At the r²SCAN+rVV10 level, the pristine monoclinic WO$_3$(001) slab after swapping 3.7 O atoms per nm² for 2 Br atoms each (1.08 nm² cell) (remark: from a provisional projection) shows a ⟨ICOHP⟩ of Br–W bonds, added Br bound to 1 W of -4.44 eV and a mean Br-W bond order (ICOBI) for added Br bonded to 1 W of 0.87.